{"formula": "monoclinic ZrO2", "sg": "No. 14", "case": "C-vacancy pair (CO–VO), charge 0, on the O site with 3 Zr at 2.05 to 2.16 Å and the O site with 4 Zr at 2.15 to 2.27 Å, atom: O with 4 Zr at 2.05 to 2.31 Å, 4.1 Å from the defect", "xc": "r2SCAN ΔSCF", "remark": "such values missed their lab check", "O 1s binding energy shift with respect to the corresponding site in the pristine bulk [eV]": 0.36, "O 1s core-level binding energy shift relative to the average over O sites in the perfect crystal [eV]": 0.59, "initial-state O 1s binding-energy shift with respect to the corresponding site in the pristine crystal [eV]": 0.36, "core-hole screening component of the oxygen 1s XPS chemical shift vs. the same crystallographic site in the defect-free crystal [eV]": 0.00}